Calculated properties

ZrNbMn3Al (P-3m1) | r²SCAN | total magnetic moment per atom 0.00 μ_B/atom
Cd₂Fe₂S₁₀Zn₅ (P4̄, no. 81) | r2SCAN+rVV10 | maximum local magnetic moment 3.50 μ_B | spontaneous magnetization 0.00 T | energy gain of the FM state over the most stable alternative spin configuration -391 meV per magnetic atom
Ba₂Se₅Zn₃ (Cmc2₁, no. 36) | r²SCAN | crystallographic density D_x 4.92 g/cc | energy of cohesion 3.48 eV atom⁻¹
Ta2NO7 (P-1) | r2SCAN+rVV10 | atomic volume 12.4 Å³ per atom
Mn₃SiZr₂ (P6₃/mmc, no. 194) | r²SCAN | atomic volume 16.2 Å³ per atom
AlIn₂ (P2₁/c, no. 14) | r²SCAN | total magnetic moment per atom 0.00 μ_B/atom
MgRu5 (Pbcm) | r²SCAN | crystallographic density D_x 10.18 g/cc | energy relative to competing phases 77 meV atom⁻¹ | energy of cohesion 5.49 eV atom⁻¹ | density of states at the Fermi level 0.77 per eV per atom
As₂S₃Si₃ (Cmc2₁, no. 36) | r2SCAN+rVV10 | crystallographic density D_x 3.17 g/cc | energy relative to competing phases 60 meV atom⁻¹ | energy of cohesion 4.14 eV atom⁻¹